crystal	symmetry	method	real permittivity ε′ at 633 nm	Im(ε) at 633 nm
ZrGdSb	#139	r2SCAN+rVV10	2.4	13